First-principles data

formula & space group & case & functional & result \\
\hline
CdBe2S3 & Cc & on the lattice of MgBe2S3 & DFT-HSE06 & mean NN distance 2.143 Å; average distance from the Cd site to its 4 nearest neighbors 2.482 Å \\
PbSnAlLiO$_6$ & R3, rhombohedral & - & DFT-PBEsol & V/N 11.2 Å3/atom \\